DFT results

Crystal & System & Theory & d$_{min}$(Cl–Co), adsorbate Cl to surface Co [Å] & d$_{max}$(Cl-Si) within the adsorbate [Å] & r(Si–Si) within the adsorbate [Å] \\
\hline
Si$_{2}$Cl$_{6}$/Si-terminated CoSi$_{2}$(111) with an Co precoverage of 5.4 nm⁻² & 1.12 nm² cell & rev-vdW-DF2 & 2.34 & 2.10 & 2.36 \\